{"compound": "MgNi₂Ga intermetallic", "space_group": "P6₃/mmc", "method": "DFT-LDA", "mean density of states in a window of roughly ±0.2 eV centred on EF [states/eV per atom]": 0.518}
{"compound": "Cd₂HgZn₃Te₆ (cadmium mercury zinc telluride)", "space_group": "P3m1", "method": "PET-OMat-S (machine-learned potential)", "formation energy per atom [eV/atom]": -0.40}
{"compound": "Ti₅Ta intermetallic", "space_group": "P6̄2m", "method": "EAM (force field)", "remark": "doubtful: the cell is unstable against strain in DFT", "single-crystal elastic constant C44 [GPa]": 32.80, "polycrystalline Poisson's ratio ν (Hill average)": 0.368, "polycrystalline longitudinal sound velocity [km/s]": 4.818, "vt (polycrystal) [km/s]": 2.203, "Debye characteristic temperature from elastic data [K]": 283.2}
{"compound": "Hf₄N (hafnium nitride)", "space_group": "Pm3̄m", "method": "DFT (PBEsol)", "calculated energy band gap [eV]": 0.00}